First-principles data

crystal  symmetry  case  functional  remark  formation enthalpy [eV atom⁻¹]
BaBi2F12  P-1  sheet, 1 layer  r²SCAN+D3(BJ)  -  -2.48
Ti3VC3N  R3m  -  r²SCAN  -  -1.18
Mg3Pd2Au4Zn3  Imm2  -  HSE06  -  -0.56
BiY6Sb2O6  Fmmm  -  r²SCAN  -  -3.01
Ti2IrGe2  P4/mnc  -  r²SCAN+SOC  doubtful: it includes the strain energy of another functional's geometry  -0.67
Au3PdCu2Ca6  Cmmm  -  SevenNet-0 (machine-learned potential)  -  -0.57
Al2Ga8AsPSb8  Cm  -  r²SCAN  -  -0.25
GaAl2Cd3As3Se3  Cm  -  r²SCAN+D4  doubtful: it includes the strain energy of another functional's geometry  -0.62
Rh2OsFeLa4Si8  Cm  -  MACE-MPA-0 (machine-learned potential)  -  -0.84
HgMg5O6  C2/m  -  MACE-MPA-0+D3(BJ) (machine-learned potential)  -  -2.46
MgGaAlSe2STe  P1  -  HSE06  -  -0.96
NiMnSe3  R-3  -  PBEsol  -  -0.36
CuScSrTe3  P21/m  -  HSE06  -  -1.33
Pd3C  R-3c  -  HSE06  -  0.07
Na2AgCl3  Immm  -  r²SCAN  -  -1.60
SnCaRb2  Cmcm  -  PBEsol  -  -0.09
Au5YLa4  P4/mmm  -  r²SCAN  -  -0.86
Pb4Ru4Y3LaSi4  Cm  -  PET-OMat-S (machine-learned potential)  -  -0.60
CdZnMg2S4  Cm  -  PET-OMat-S (machine-learned potential)  -  -1.07
CaSr8Ba6  R-3  -  r²SCAN  -  0.05
CsCuS  Cmcm  -  r²SCAN  -  -0.92
cobalt(II) tellurite  Pnma  -  r²SCAN+rVV10  not the ground state  -1.15
Bi2Sb4Se4Te5  Cm  -  N12  doubtful: it includes the strain energy of another functional's geometry  -0.20
Zn3SSe2  Cc  -  HSE06  -  -0.89
GaS2  P-1  two-dimensional (2D) nanosheet, layer number N = 1  PET-OMAD-S+D3(BJ) (machine-learned potential)  -  -0.45
Cs4BaSrCd2As4  I-42m  -  PBEsol+D3  -  -0.63
Sn2ZrHfSe8  -  two-dimensional (2D) nanosheet  PBEsol  -  -0.79
Na5GaGe2  P21/m  -  HSE06  doubtful: it includes the strain energy of another functional's geometry  -0.14
scandium monogermanide  Pnma  -  HSE06  doubtful: it includes the strain energy of another functional's geometry  -0.90
GaAlPSb  Pm  -  SCAN  doubtful: it includes the strain energy of another functional's geometry  -0.33
Ge2SnTe4  C2/m  -  MS1  doubtful: it includes the strain energy of another functional's geometry  -0.06
YPSe4  P-1  -  rVV10  -  -0.80